DFT results

DD-RSH-CAM run on HZO (HfZrO4) [P2_1, no. 4], Ce substituting for Hf (Ce_Hf), an ordered alloy (remark: this charge state isn't settled) finished: minimum Ce–O interatomic distance in charge state -1 = 2.20 Å, magnitude of the Ce displacement from its lattice site for defect charge -1 = 0.13 Å, minimum Ce–O interatomic distance in charge state -3 = 2.25 Å, magnitude of the Ce displacement from its lattice site for defect charge -3 = 0.25 Å